Sc5AgAu4 in P4/mmm, tetragonal by r2SCAN meta-GGA → real part ε1 of the complex permittivity for 633 nm light -3.0, imaginary dielectric function ε2(633 nm) 5.6
Cu3Ag in Cmcm, orthorhombic by r2SCAN meta-GGA → real part ε1 of the complex permittivity for 633 nm light -11, imaginary dielectric function ε2(633 nm) 6.3
La2CuN in Cmcm, orthorhombic by r2SCAN meta-GGA → real part ε1 of the complex permittivity for 633 nm light 3.0, imaginary dielectric function ε2(633 nm) 11
TiNiGe2 in P4/nmm, tetragonal by r2SCAN meta-GGA → real part ε1 of the complex permittivity for 633 nm light 4.8, imaginary dielectric function ε2(633 nm) 23
Y6CuSe3S2 in C2/m by r2SCAN meta-GGA → real part ε1 of the complex permittivity for 633 nm light -2.3, imaginary dielectric function ε2(633 nm) 7.4
Dy4Ir7Ge6 in Im-3m, cubic by r2SCAN meta-GGA → real part ε1 of the complex permittivity for 633 nm light 22, imaginary dielectric function ε2(633 nm) 16
La4AgIn12 in Im-3m, cubic by r2SCAN meta-GGA → real part ε1 of the complex permittivity for 633 nm light -16, imaginary dielectric function ε2(633 nm) 22
V2CAs in P63/mmc by r2SCAN meta-GGA → real part ε1 of the complex permittivity for 633 nm light -2.2, imaginary dielectric function ε2(633 nm) 20
Ni2PtCu in I-4m2 by r2SCAN meta-GGA → real part ε1 of the complex permittivity for 633 nm light -13, imaginary dielectric function ε2(633 nm) 22
CuGa2Se4 in I-42m, tetragonal by r2SCAN meta-GGA → real part ε1 of the complex permittivity for 633 nm light 4.4, imaginary dielectric function ε2(633 nm) 1.4
Ti2MoGa in P4/mmm, tetragonal by r2SCAN meta-GGA → real part ε1 of the complex permittivity for 633 nm light 8.1, imaginary dielectric function ε2(633 nm) 27
YbRu2Al10 in Cmcm, orthorhombic by r2SCAN meta-GGA → real part ε1 of the complex permittivity for 633 nm light 12, imaginary dielectric function ε2(633 nm) 31
CaScNi2Ge2 in P-3m1 by r2SCAN meta-GGA → real part ε1 of the complex permittivity for 633 nm light 6.2, imaginary dielectric function ε2(633 nm) 16
ScZr2Rh3 in P4/mmm, tetragonal by r2SCAN meta-GGA → real part ε1 of the complex permittivity for 633 nm light -2.8, imaginary dielectric function ε2(633 nm) 12
Ca5In2Sn in I4/mcm by r2SCAN meta-GGA → real part ε1 of the complex permittivity for 633 nm light -1.9, imaginary dielectric function ε2(633 nm) 16
Ba3Pd2Au3 in Cmcm, orthorhombic by r2SCAN meta-GGA → real part ε1 of the complex permittivity for 633 nm light 0.22, imaginary dielectric function ε2(633 nm) 10